r2SCAN+SOC run on Pd2Ag2Al [I4/mmm] finished: density of states within about 0.2 eV of the Fermi level = 0.250 states/eV per atom
HSEsol run on Zn2N [Pnnm], on the lattice of Co2N finished: calculated band gap = 0.00 eV
r²SCAN run on ordered Ba0.5Sr0.5Mg2Ag3 [P6/mmm], +1.5% (10-10) biaxial strain finished: lattice constant c = 9.016 Å, density = 5.631 g/cm³, mean distance to the nearest neighbour = 2.938 Å, shortest distance from Mg to its first shell of neighbours = 2.816 Å, longest distance from Mg to its first shell of neighbours = 2.880 Å, strain normal to the (10-10) plane = -1.025 %
vdW-DF-cx run on B2 Ba1 Cu2 [I4/mmm] finished: calculated band gap = 0.00 eV
PBEsol run on Br2 Cl4 In1 Li1 Na2 [P1], under uniaxial strain of -1.6% in the [100] direction finished: volume = 26.2 Å³/atom
SG4 run on Hf2N2S [I4/mmm] finished: hole mass (harmonic mean over directions) = 0.663 m_e, shear modulus (Hill average) = 29.98 GPa, Young's modulus (Hill average) = 83.87 GPa, elastic constant C11 = 174.9 GPa, elastic constant C12 = 112.2 GPa
PBEsol run on H4 Pt1 Sr2 [I4/mmm], -1% (001) biaxial strain finished: volume = 13.9 Å³/atom
PET-OMat-S (machine-learned potential) run on Zr2N2Se [P-3m1] finished: volume = 15.5 Å³/atom